First-principles data

gaseous Mo(CO)5(PH3), name: pentacarbonyl(phosphine)molybdenum / ωB97X-D3(BJ) / max. bond angle C-Mo-P: 180 °
gaseous Mo(CO)3(PH3)⁻, doublet, anion of: tricarbonyl(phosphine)molybdenum / ωB97X-D3(BJ) / max. bond angle C-Mo-P: 176 °